DFT results

| crystal | case | method | remark | result |
|---|---|---|---|---|
| non-crystalline zirconium-oxygen (33.3 at.% Zr and 66.7 at.% O) | Pd replacing Zr | HSE06 hybrid DFT | this method missed its lab check; a learned potential made the glass | site-to-site standard deviation of the vertical transition level (+1 → 0) relative to the valence band maximum 0.47 eV; site-to-site standard deviation of the vertical transition level (0 → -1) relative to the valence band maximum 0.59 eV; site-to-site standard deviation of the vertical transition level (-1 → 0) relative to the valence band maximum 0.46 eV; site-to-site standard deviation of the vertical transition level (-1 → -2) relative to the valence band maximum 0.63 eV; site-to-site standard deviation of the vertical transition level (-2 → -1) relative to the valence band maximum 0.32 eV; site-to-site standard deviation of the vertical transition level (-3 → -2) relative to the valence band maximum 0.34 eV |
| non-crystalline hafnium-silicon-oxygen (16.7 at.% Hf, 16.7 at.% Si and 66.7 at.% O) | Ta replacing Hf | HSE06 hybrid DFT | this method missed its lab check; a learned potential made the glass | site-to-site standard deviation of the vertical transition level (0 → +1) relative to the valence band maximum 0.51 eV; site-to-site standard deviation of the vertical transition level (-1 → 0) relative to the valence band maximum 1.07 eV |
| non-crystalline yttrium-oxygen (40 at.% Y and 60 at.% O) | C replacing O | HSE06 hybrid DFT | this method missed its lab check; a learned potential made the glass | site-to-site standard deviation of the vertical transition level (+2 → +1) relative to the valence band maximum 0.36 eV; site-to-site standard deviation of the vertical transition level (+1 → +2) relative to the valence band maximum 0.32 eV; site-to-site standard deviation of the vertical transition level (+1 → 0) relative to the valence band maximum 0.37 eV; site-to-site standard deviation of the vertical transition level (0 → +1) relative to the valence band maximum 0.38 eV; site-to-site standard deviation of the vertical transition level (-1 → 0) relative to the valence band maximum 0.26 eV; site-to-site standard deviation of the vertical transition level (-1 → -2) relative to the valence band maximum 0.30 eV |
| non-crystalline lanthanum-aluminum-oxygen (20 at.% La, 20 at.% Al and 60 at.% O) | C replacing Al | HSE06 hybrid DFT | this method missed its lab check; a learned potential made the glass; only 2 of 6 sites gave a value | site-to-site standard deviation of the vertical transition level (0 → -1) relative to the valence band maximum 0.04 eV |
| non-crystalline tantalum-oxygen (28.6 at.% Ta and 71.4 at.% O) | Nb replacing Ta | HSE06 hybrid DFT | this method missed its lab check; a learned potential made the glass | site-to-site standard deviation of the vertical transition level (+1 → 0) relative to the valence band maximum 0.11 eV; site-to-site standard deviation of the vertical transition level (-1 → 0) relative to the valence band maximum 0.15 eV; site-to-site standard deviation of the vertical transition level (-2 → -1) relative to the valence band maximum 0.74 eV |
| non-crystalline lanthanum-oxygen (40 at.% La and 60 at.% O) | Ce replacing La | HSE06 hybrid DFT | this method missed its lab check; a learned potential made the glass | site-to-site standard deviation of the vertical transition level (+1 → 0) relative to the valence band maximum 0.09 eV; site-to-site standard deviation of the vertical transition level (0 → +1) relative to the valence band maximum 0.20 eV |
| non-crystalline aluminum-oxygen (40 at.% Al and 60 at.% O) | Sn replacing Al | HSE06 hybrid DFT | this method missed its lab check; a learned potential made the glass | site-to-site standard deviation of the vertical transition level (+1 → 0) relative to the valence band maximum 0.33 eV; site-to-site standard deviation of the vertical transition level (0 → +1) relative to the valence band maximum 0.41 eV; site-to-site standard deviation of the vertical transition level (0 → -1) relative to the valence band maximum 0.28 eV; site-to-site standard deviation of the vertical transition level (-1 → 0) relative to the valence band maximum 0.45 eV |
| amorphous Si2N2O | Re on Si's site | HSE06 hybrid DFT | this method missed its lab check in oxides; a learned potential made the glass; only 3 of 6 sites gave a value; often inside a band | site-to-site standard deviation of the vertical transition level (+1 → +2) relative to the valence band maximum 0.04 eV |
| non-crystalline lanthanum-silicon-oxygen (18.2 at.% La, 18.2 at.% Si and 63.6 at.% O) | interstitial Al atom | HSE06 hybrid DFT | this method missed its lab check; a learned potential made the glass | site-to-site standard deviation of the vertical transition level (+2 → +3) relative to the valence band maximum 0.70 eV; site-to-site standard deviation of the vertical transition level (+1 → +2) relative to the valence band maximum 0.70 eV |
| non-crystalline tin-oxygen (33.3 at.% Sn and 66.7 at.% O) | Si replacing Sn | HSE06 hybrid DFT | this method missed its lab check; a learned potential made the glass; often inside a band | site-to-site standard deviation of the vertical transition level (+1 → 0) relative to the valence band maximum 0.48 eV |
| non-crystalline aluminum-silicon-oxygen (25 at.% Al, 12.5 at.% Si and 62.5 at.% O) | Nb replacing Al | HSE06 hybrid DFT | this method missed its lab check; a learned potential made the glass; HSE06 spreads holes too much in silica | site-to-site standard deviation of the vertical transition level (+2 → +1) relative to the valence band maximum 0.48 eV; site-to-site standard deviation of the vertical transition level (+1 → +2) relative to the valence band maximum 0.51 eV; site-to-site standard deviation of the vertical transition level (+1 → 0) relative to the valence band maximum 0.40 eV; site-to-site standard deviation of the vertical transition level (0 → +1) relative to the valence band maximum 0.48 eV; site-to-site standard deviation of the vertical transition level (-1 → 0) relative to the valence band maximum 0.55 eV |
| amorphous SiO2 | Au on Si's site | HSE06 hybrid DFT | this method missed its lab check; a learned potential made the glass; HSE06 spreads holes too much in silica; often inside a band | site-to-site standard deviation of the vertical transition level (-1 → -2) relative to the valence band maximum 0.66 eV |